Computed values

crystal & case & theory & remark & result \\
\hline
polar orthorhombic (Pca21) ZrO2 with In on 6.25% of the cation sites and compensating vacancies on 1.56% of the O sites & (001) film at 0% biaxial strain, one quasi-random Zr30In2O63 cell, single domain, axis 1 the long one and 3 along the polarization as counted from fluorite & DFT-LDA & not checked against measurements & piezoelectric modulus d$_{33}$,f of a laterally clamped film along the surface normal -3.93 pm/V \\
Gd-doped polar orthorhombic Hf$_{0.5}$Zr$_{0.5}$O$_{2}$ (Pca2₁) with Gd on 6.25% of cation sites and charge-compensating vacancies on 1.56% of O sites & Hf$_{15}$Zr$_{15}$Gd$_{2}$O$_{63}$ SQS (one configuration), (111) film, in-plane strain +2% biaxial, single domain, long axis labelled 1, polarization axis labelled 3 with its sense taken from the fluorite parent & DFT-LDA & not checked against measurements & piezoelectric modulus d$_{33}$,f of a laterally clamped film along the surface normal 0.66 pm/V \\
wurtzite Al0.75Sc0.25N with Hf on 6.25% of the cation sites and compensating vacancies on 2.08% of the cation sites & (0001) film at 0% biaxial strain, one quasi-random Al32Sc12Hf3N48 cell, single domain & r2SCAN meta-GGA & the same calculation in r2SCAN+rVV10 missed its lab check & piezoelectric modulus d$_{33}$,f of a laterally clamped film along the surface normal 12.18 pm/V \\
polar orthorhombic (Pca21) Hf0.5Zr0.5O2 with Dy on 18.8% of the cation sites and compensating vacancies on 4.69% of the O sites & stress-free, one quasi-random Hf13Zr13Dy6O61 cell, single domain, axis 1 the long one and 3 along the polarization as counted from fluorite & HSE06 hybrid DFT & not checked against measurements; the polar phase is strongly distorted; a more distorted form of the stress-free polar phase is lower; functionals disagree widely & piezoelectric strain coefficient d33,f of a laterally clamped film, along c -0.57 pm/V \\